First-principles data

| Compound | Space group | Theory | Result |
|---|---|---|---|
| ordered Cd0.5Zn0.5Se | P-4m2, no. 115 | r²SCAN | mean energy of the longitudinal polar phonons 27 meV; electronic permittivity behind the polarons 6.52; static permittivity behind the polarons 10.0 |
| ordered ZnTe0.25Se0.75 | P-43m, no. 215 | r²SCAN | mean energy of the longitudinal polar phonons 29 meV; electronic permittivity behind the polarons 6.82; static permittivity behind the polarons 9.9 |
| ordered Mg0.25Zn0.75Se | P-43m, no. 215 | r²SCAN | mean energy of the longitudinal polar phonons 32 meV; electronic permittivity behind the polarons 5.78; static permittivity behind the polarons 8.8 |
| S | R-3, no. 148 | r²SCAN+rVV10 | mean energy of the longitudinal polar phonons 32 meV; static permittivity behind the polarons 5.4 |